Computed values

Cu2HgO (I4_1/amd, tetragonal) was studied in HSE, where its calculated E_gap equals 1.60 eV.

Sc5Rh6Zn (Immm) was studied in r²SCAN, where its calculated E_gap equals 0.00 eV.

Na2LiHgBr5 (Cmc2_1, orthorhombic) was studied in r2SCAN+rVV10, where its calculated E_gap equals 2.06 eV.

Y6Sb2TeSe3 (C2/m, monoclinic) was studied in HSE, where its calculated E_gap equals 0.00 eV.

C26H19N3O6 (C2) was studied in HSE, where its calculated E_gap equals 3.15 eV.

C15H17N3O3S (P-1, triclinic) was studied in HSE, where its calculated E_gap equals 2.72 eV.

Mg2Al2Te5 (P-3m1, trigonal) was studied in HSE, where its calculated E_gap equals 1.44 eV.

Within HSE, Ni2MnSe3 (P2_1/m, monoclinic) is found to have a calculated E_gap of 0.00 eV.